Calculations on ScAgRb2Br6 [#225] with hybrid DFT (HSE06) yield a highest zone-centre vibrational wavenumber from HSE06, excluding the LO shift of 232 1/cm.
With r2SCAN+rVV10, we obtain for ordered Mg0.2Hg0.8Te [#82] a D_calc of 7.06 g/cm3, an E_compound − E_competing phases of 11 meV/atom and an E_coh per atom of 2.05 eV/atom.
With r2SCAN, of the electrons alone, at long wavelengths, we obtain for Cs3TlS2O8 [#164] a birefringence δ of 0.011 and a refraction index of 1.639.
With Boltzmann equation in r2SCAN, with Se's mass set to 32.1, we obtain for ordered Cd0.8Zn0.2Se [#160] (temperature: 300, mass of: Se, mass: 32.1) a κ_l,avg (300 K, BTE, r2SCAN, mass of one element modified) of 5.85 W m-1 K-1, a largest eigenvalue of κ_lat (r2SCAN, phonon BTE, T = 300 K, one element's mass altered) of 6.09 W m-1 K-1, a κ_lat along the lowest-conductivity axis (T = 300 K, BTE, r²SCAN, mass of one atomic species changed) of 5.35 W m-1 K-1, a ratio of maximum to minimum directional lattice thermal conductivity at 300 K from the Boltzmann transport equation with r2SCAN and an altered atomic mass for one element of 1.14, a mean phonon thermal conductivity of the isotopically pure crystal at 300 K from the Boltzmann transport equation in r2SCAN, with the mass of one element altered of 6.04 W m-1 K-1 and an average frequency-normalised phonon broadening at 300 K from Boltzmann transport in r2SCAN with a modified mass for one element of 1.85 %.